the gas-phase protolysis Zn(C2H5)2 + CH3OH → Zn(C2H5)(CH3O) + C2H6; PBE0-D3(BJ)//ωB97X-D3(BJ) (remark: the same calculation in ωB97M-V missed its lab check on activation energies); enthalpic barrier at 298 K from infinitely separated reactants along the singlet reaction path 53.1 kJ/mol
the aqueous cleavage of the Si-O bond of Si(CH3)(OH)2-OSi(OH)3 (a cluster model of a low-k organosilicate) by water, 3 further explicit waters, in pure water, associative path; r2SCAN-D4/SMD//B3LYP-D4 (remark: this method missed its lab check); Gibbs energy of activation at 25 °C taken as the largest increase from the reactants or any preceding minimum 93.5 kJ/mol; log10 of the per-bond transition state theory rate in s⁻¹ at 25 °C in pure H2O -3.6
interstitial Cl atom beneath the RuAl(100) surface with Al termination, 1.4 Cl nm⁻², minimum-energy subsurface site no deeper than 2.15 Å; BEEF-vdW on rescaled rev-vdW-DF2 geometries (remark: the same calculation in rev-vdW-DF2 missed its lab check on pure metals; a host atom moved far off its site); absorption energy E_abs of Cl referenced to HCl(g) − 1/2 H2(g) (negative when exothermic) 5.11 eV; energy difference ΔE with respect to Cl at the surface adsorption site 7.10 eV
aqueous cleavage of the Si-Si bond of SiH(OH)-SiH2 in the ring SiH(OH)(SiH2)3 (a cluster model of amorphous silicon) by F⁻, 3 added explicit waters, c(etchant) = 1 mol/L, along the associative path; LC-ωPBE-D3(BJ)/SMD//B3LYP-D4 (remark: this method missed its lab check); ΔG of the reactant complex vs. separated reactants (25 °C) 22.4 kJ/mol; activation free energy from the separated reactants to the first transition state (Si–F bond formation) at 25 °C 44.0 kJ/mol; Gibbs free energy at 25 °C of adduct intermediate Int1 referenced to the infinitely separated reactants 33.3 kJ/mol; ΔG(IM2) relative to isolated reactants (bond cleaved, new group on central atom, T = 25 °C) 11.6 kJ/mol; Gibbs free energy change at 25 °C from the isolated reactants to the third transition state (transfer of hydrogen) 22.1 kJ/mol; relative Gibbs energy of the post-reaction complex (25 °C, separated reactants as zero) -93.1 kJ/mol
Si(111), with one H on each top Si atom, etch step (*Si)SiHCl2 + HF(g) + H2O(g) → *SiH + H2O(g) + SiHCl2F(g) (HF breaking the last Si-Si back bond, with H2O as the proton's relay), 1.15 nm² cell; HSE06-D3(BJ)//r2SCAN+rVV10 (remark: its k-points omit Γ, so the gap may be too wide); lowest unoccupied energy level of the slab relative to vacuum after the reaction step and removal of any gaseous product -3.43 eV
the reaction HCN* → CH* + N* on Si/Ti-terminated C54-TiSi2(131) (axes a < b < c); harmonic transition-state theory on optB88-vdW//rev-vdW-DF2 (remark: the same calculation in rev-vdW-DF2 missed its lab check on barriers; the surface itself rearranges); decadic logarithm of the forward rate coefficient in s⁻¹ at 200 °C 6.0; decadic logarithm of the forward rate coefficient in s⁻¹ at 300 °C 7.2; decadic logarithm of the forward rate coefficient in s⁻¹ at 400 °C 8.1
P substituting for Co at the coincidence interface of Si-terminated CoSi2(111) with Ta-terminated WC-type TaN(0001), areal solute density 1/0.86 nm⁻², commensurate 7:12 surface cells, θ = 10.9°, ε(TaN) = -2.2%, -2.2%; DFT-r2SCAN (remark: not checked against measurements; an idealized interface, with no sites tried inside the TaN; the conductor would break within itself first); free-surface segregation energy from a substitutional site in bulk CoSi2 (negative if bound), solute on the CoSi2 fracture surface -1.50 eV
Ru [P6_3/mmc], substrate-free layer, 1.71 nm thick, parallel to the (0001) plane, 8 monolayers, 300 K, transport along [1-100]; PBEsol on rescaled r2SCAN geometries (remark: not checked against measurements); ballistic conductance normalised to width 33.4 G₀/nm; area-normalized ballistic conductance 1.53 ×10¹⁵ S/m²; area-normalized ballistic conductance relative to bulk 1.08; conductivity normalised by its bulk value at the same constant τ 0.905
organosilicate glass (SiCOH) with CH3/Si = 2/3 (Si27C18O45H54 model), reaction Si-O + H2 → Si-H + H-O of one molecule with one Si-O bond, single typical site, bond length 1.61 Å, target Si coordination: 4 O, leaving O coordination: 2 Si, bond angle at O: 145°, evaluated for the reaction product; r2SCAN+rVV10 (remark: the glass is a bond-switching model); Si···O separation of the attacked centre and the leaving atom 3.28 Å; d(Si–H) between the attacked atom and the attacking atom from the molecule 1.46 Å; H(attacking)–H(transferred) distance 2.41 Å; distance of the transferred hydrogen atom from the leaving oxygen atom 0.97 Å
gas-phase dissociative electron attachment e⁻ + Mn(MeCp) → Mn + MeCp⁻; CCSD(T)//ωB97X-D3(BJ) (remark: not checked against measurements); 0 K thermochemical limit for the reaction 0.81 eV
Ga-O bond cleavage by HCl in aqueous solution in Ga(OH)2(H2O)-OIn(OH)2(H2O) (a cluster model for In, Ga, Zn or Sn oxides such as IGZO or ITO), 3 extra explicit H2O, [preassociated etchant] = 1 M, via initial coordination of the entering group to the metal; ωB97M-V/C-PCM//B3LYP-D4 (remark: this method missed its lab check; the vibrations don't confirm a saddle; includes the metal's uptake of water; the metal may hold too few waters; forms with a further bridge, which can be much lower, were left out); activation free energy from the separated reactants to the first transition state (Ga–Cl bond formation) at 25 °C -91.4 kJ/mol
Ir2LaSi2 [I4/mmm], cell and coordinates from the r²SCAN meta-GGA; LAK; areal ballistic conductance for transport normal to the (001) plane 0.524 ×10¹⁵ S/m²; areal ballistic conductance for transport normal to the (100) plane 0.311 ×10¹⁵ S/m²; areal ballistic conductance for transport normal to the (110) plane 0.301 ×10¹⁵ S/m²; areal ballistic conductance for transport normal to the (101) plane 0.356 ×10¹⁵ S/m²; areal ballistic conductance for transport normal to the (111) plane 0.331 ×10¹⁵ S/m²
Rh [Fm-3m], one bromine atom captured by a single vacancy, bromine with 12 Rh in its first coordination shell; DFT-r2SCAN; QTAIM atomic charge q(Br) -0.20 e; V_Bader(Br) 15.4 Å3
Al7InN8 [Cm], titanium at an interstitial site (Ti_i), chemically ordered alloy, μ_Ti − μ_Ti(element) = -3.77 eV; r2SCAN with HSE06 band edges (remark: a lower state may be missing; not checked against measurements); formation energy in the +2 charge state with the Fermi level at the valence band maximum 2.78 eV; formation energy in the +1 charge state with the Fermi level at the valence band maximum 6.50 eV
OH-terminated amorphous Al2O3 (7.2 OH nm⁻²), reaction HfCp(OMe)3 → Hf(C5H5)(OMe)2* + OMe* (HfCp(OMe)3 = (cyclopentadienyl)trimethoxohafnium), simulation cell cross-section 1.11 nm²; optB88-vdW//r2SCAN+rVV10 (remark: not checked against measurements; one patch of a glass that a learned potential made; the slab has a lower form); reaction energy to the adsorbed products, relative to the separated reactants -1.63 eV
N substituting for one Si atom at a depth of 4.4 Å in Co/Si-terminated CoSi(100); r2SCAN+rVV10 on rescaled rev-vdW-DF2 geometries (remark: the same calculation in rev-vdW-DF2 missed its lab check on pure metals; the slab may have a lower magnetic state; the clean slab may be magnetic); N-on-Si defect formation energy E_f (chemical potentials: gas-phase NH3 − 3/2 H2 for N, elemental solid for Si) 4.79 eV